* a Ga vacancy near the interface of Al2O3 on In0.5Ga0.5As(110), 1.0 Å into the In0.5Ga0.5As from interface 1, the upper (110) face of In0.5Ga0.5As against Al2O3, at a site bonded to 3 As + 1 O: HSE06 hybrid DFT (remark: one site in one model; the defect moves or rebonds away from this site; this method missed its lab check) isotropic As-75 hyperfine coupling constant of the atom with the largest spin density, charge state +2 91.4 MHz
* interstitial H near the interface of HfO2 on GaAs(110), 0.2 Å into the GaAs from interface 2, the lower (110) face of GaAs against HfO2, bonded to 1 O at charge +1, bonded to 2 Hf at charge -1: HSE06 hybrid DFT (remark: one site in one model; this method missed its lab check) isotropic As-75 hyperfine coupling constant of the atom with the largest spin density, charge state 0 589.9 MHz